Computed values

| crystal | case | functional | remark | log10 of the gas pressure in bar at 25 °C | log10 of the gas pressure in bar at 100 °C | log10 of the gas pressure in bar at 400 °C |
|---|---|---|---|---|---|---|
| added nitrogen atom in amorphous W<sub>4</sub>N | average over simulation cells, lowest-energy site half occupied, in equilibrium with N<sub>2</sub> treated as an ideal gas | RPBE on rescaled r²SCAN geometries | not checked against measurements; the glass itself settled at a site, which makes this unsure; a learned potential made the glass | -19.4 | -13.6 | -3.5 |